Computed values

Q: What does optB88-vdW//rev-vdW-DF2 give for the reaction MoO2F2* → MoOF2* + O* on Mo(110) precovered with 23.2 B per nm² (1.12 nm² cell) (remark: the same calculation in rev-vdW-DF2 missed its lab check on clean surfaces' barriers)?
A: The transition-state energy referenced to the vapor-phase reactant is -1.21 eV.